Task: estimate the DFT-PBEsol result for CuBeN in P2_1/c.
Answer: bulk modulus 145 GPa